Simulation summary

r2SCAN run on AcH₂F₆ (space group C2/m, No. 12) finished: calculated band gap = 2.1 eV
r2SCAN run on gold tin antimonide (Au₆Sn₂Sb) (space group C2/m, No. 12) finished: calculated band gap = 0.0 eV
r2SCAN+rVV10 run on CsAlCl4 (space group Pnma) finished: calculated band gap = 6.2 eV
HSE06 run on Sc₄NBrCl₄ (space group C2/m, No. 12) finished: calculated band gap = 0.0 eV
HSE06 run on potassium titanium fluoride (K₂TiF₆) (space group Fm3̄m, No. 225) finished: calculated band gap = 7.3 eV
HSE06 run on C₂H₄N₃O₄PZn (space group Pca2₁, No. 29) finished: calculated band gap = 6.8 eV
HSE06 run on C₆H₁₀N₁₈O₂ (space group P1̄, No. 2) finished: calculated band gap = 4.0 eV
r2SCAN run on strontium bismuth aluminum oxide (Sr₆Bi₂Al₁₂O₂₇) (space group R3, No. 146) finished: calculated band gap = 4.0 eV
r2SCAN run on In4Sn3 (space group P21/m) finished: calculated band gap = 0.0 eV
HSE06 run on ZnTl₂GeS₄ (space group I4̄2m, No. 121) finished: calculated band gap = 1.2 eV
r2SCAN+rVV10 run on gallium vanadium telluride (GaV₄Te₈) (space group F4̄3m, No. 216) finished: calculated band gap = 0.0 eV
GW (G₀W₀@r2SCAN) run on ilmenite-type ZnGeO₃ finished: calculated band gap = 5.0 eV
HSE06 run on HgMoCl5 (space group P-1) finished: calculated band gap = 3.3 eV
r2SCAN+rVV10 run on CsSbBr₆ (space group C2/m, No. 12) finished: calculated band gap = 0.9 eV
r2SCAN run on Ta-Nb-Mo compound TaNb₂Mo₃ (space group P4/mmm, No. 123) finished: calculated band gap = 0.0 eV
HSE06 run on GdAt₂Cl (space group C2/m, No. 12) finished: calculated band gap = 3.2 eV
HSE06 run on gadolinium silver sulfide (GdAgS₂) (space group P4₁2₁2, No. 92) finished: calculated band gap = 2.7 eV
HSE06 run on Eu₇Cl₂F₁₂ (space group P6̄, No. 174) finished: calculated band gap = 3.0 eV
r2SCAN run on lithium scandium neptunium fluoride (Li₂ScNpF₈) (space group C2, No. 5) finished: calculated band gap = 1.7 eV
r2SCAN run on lanthanum palladium germanide (La₂PdGe₃) (space group Pmm2, No. 25) finished: calculated band gap = 0.0 eV
r2SCAN run on BiAlAsO6 (space group P-31c) finished: calculated band gap = 0.0 eV
HSE06 run on PtC₄N₂H₁₆Cl₆ (space group Immm, No. 71) finished: calculated band gap = 3.6 eV
r2SCAN+rVV10 run on CH₈N₃O₃P (space group P2₁, No. 4) finished: calculated band gap = 6.2 eV
HSE06 run on silver zinc aluminum fluoride (AgZnAlF₆) (space group P3̄1c, No. 163) finished: calculated band gap = 4.7 eV